Calculated properties

C7H3NO5W (P2_1/c, #14) by r2SCAN+rVV10 -> average Bader charge of W 1.70 e, average Bader charge of C 0.77 e, average Bader charge of O -1.20 e, average Bader charge of N -1.42 e, average Bader charge of H 0.11 e
ordered Ba0.5Sr0.5Sb (P-62m, #189) by r2SCAN+rVV10 -> n-type DOS effective mass 1.5 m₀, CB effective density of states at room temperature 4.7e+19 per cm³, energy separation between the two lowest conduction bands 0.00 eV, hole effective mass mh* 0.61 m₀, DOS effective mass m*_DOS (holes) 0.95 m₀, VB effective density of states at room temperature 2.3e+19 per cm³
V-Fe-Pt compound VFe3Pt4 (Pmma, #51) by DFT-r2SCAN -> magnitude of ms(V) with SOC 1.58 Bohr magnetons, magnitude of ms(Pt) with SOC 0.29 Bohr magnetons, net spin magnetisation including spin-orbit coupling 8.76 μB per formula unit
Y-Pd-Sn compound Y2Pd3Sn5 (Cmc2_1, #36) by DFT-r2SCAN -> 5p-projected electron count per Sn site in the occupied bands 2.7, occupied Sn 5p band centre relative to EF -3.53 eV
potassium indium plutonium sulfide (K3InPu2S6) (C2/m, #12) by DFT-HSE06 -> calculated electronic band gap 2.23 eV
scandium hafnium copper silicide (ScHf2Cu4Si4) (Immm, #71) by DFT-r2SCAN -> scandium electric field gradient (Vzz) 0.35 ×10²¹ V/m², ηQ(Sc) 0.43, unsigned quadrupole coupling constant (QCC) of Sc 1.86 MHz, highest-frequency Sc NQR line 0.392 MHz, hafnium electric field gradient (Vzz) 8.45 ×10²¹ V/m², ηQ(Hf) 0.57
V3Rh2Ir3 (Immm) by DFT-r2SCAN (remark: metallic, and in good metals electrons carry most of the heat) -> B/G 2.15, longitudinal sound velocity 5.69 km s⁻¹, vt 3.05 km s⁻¹, average acoustic velocity 3.41 km s⁻¹, Debye temperature (ΘD) 424 K, minimum phonon thermal conductivity 1.1 W m⁻¹ K⁻¹
Fe2HfSnO6 (P1) by r2SCAN+U -> C44 74.4 GPa, C55 93.2 GPa, C66 84.6 GPa, C14 -0.3 GPa, C15 -2.4 GPa, C16 -5.4 GPa